Calculated properties

monoclinic C₅H₅FBrN [#11], pressurized to 3 GPa
functional: HSE06+D3
longest N–neighbour distance in the first coordination sphere: 1.059 Å
volume change: -16.90 %

hexagonal Ta₂VCo₃ [#194]
functional: MACE-MPA-0 (machine-learned potential)
bulk modulus B: 214 GPa

tetragonal ordered AlP₀.₇₅Sb₀.₂₅ [#115]
functional: r²SCAN
electron effective mass m*: 0.29 mₑ

tetragonal CuAl₂SbSe₂ [#119]
functional: MS-B86bl
electron effective mass m*: 0.13 mₑ